First-principles data

Na4Ga3Ti3O12I (P-43n) / r²SCAN / bulk modulus B_0 45 GPa
Hg₃As₄O₈ (No. 14) / r²SCAN+rVV10 / bulk modulus B_0 32 GPa